DFT results

Within DFT-r2SCAN, the (100) surface of Ti [Im-3m] is found to have a work function φ of 3.23 eV. Experiment gives Ti (β, Im-3m) a work function of 3.65 eV.
Sc3Cu4Ge4(011) [Immm, orthorhombic] was studied in DFT-r2SCAN, where its work function φ equals 4.17 eV.
Within DFT-r2SCAN, BiIn2Te3(001) [Immm, orthorhombic] is found to have a work function φ of 4.48 eV.
Within DFT-r2SCAN, Mg2Rh3Zn(100) [Cmmm, orthorhombic] is found to have a work function φ of 4.44 eV.
ZrNb2Al4(101) [I4/mmm, tetragonal] was studied in DFT-r2SCAN, where its work function φ equals 4.53 eV.
Within DFT-PBEsol, the (10-12) surface of Ti9C2N4 [P-3c1] is found to have a work function φ of 3.16 eV.
Ti2Ir6B(331) [Fm-3m, cubic] was studied in DFT-r2SCAN, where its work function φ equals 4.74 eV.
Within r2SCAN+rVV10, ScHf4N5(10-17) [R-3m, rhombohedral] is found to have a work function φ of 2.72 eV.